{"compound": "Cu₃RhO₆", "space_group": "R3, #146", "method": "r²SCAN", "Pugh ratio (K/G)": 2.44, "longitudinal elastic wave velocity (vl) [km/s]": 6.99, "shear-wave speed cs [km/s]": 3.60, "average speed of sound [km/s]": 4.03, "Debye temp. [K]": 562, "minimum lattice thermal conductivity [W m⁻¹ K⁻¹]": 1.7}
{"compound": "Sr₂IrCuAl₄", "space_group": "Amm2, #38", "method": "r²SCAN", "remark": "metallic, and in good metals electrons carry most of the heat", "Pugh ratio (K/G)": 1.49, "longitudinal elastic wave velocity (vl) [km/s]": 4.67, "shear-wave speed cs [km/s]": 2.78, "average speed of sound [km/s]": 3.08, "Debye temp. [K]": 328, "minimum lattice thermal conductivity [W m⁻¹ K⁻¹]": 0.73}
{"compound": "C₁₄H₁₈F₂N₆O₆", "space_group": "P1̄, #2", "method": "r²SCAN+rVV10", "Pugh ratio (K/G)": 2.35, "longitudinal elastic wave velocity (vl) [km/s]": 4.18, "shear-wave speed cs [km/s]": 2.18, "average speed of sound [km/s]": 2.43, "Debye temp. [K]": 352, "minimum lattice thermal conductivity [W m⁻¹ K⁻¹]": 1.1}
{"compound": "NiVO₄", "space_group": "C2/m, #12", "method": "r²SCAN+U", "Pugh ratio (K/G)": 2.34, "longitudinal elastic wave velocity (vl) [km/s]": 6.88, "shear-wave speed cs [km/s]": 3.59, "average speed of sound [km/s]": 4.02, "Debye temp. [K]": 536, "minimum lattice thermal conductivity [W m⁻¹ K⁻¹]": 1.6}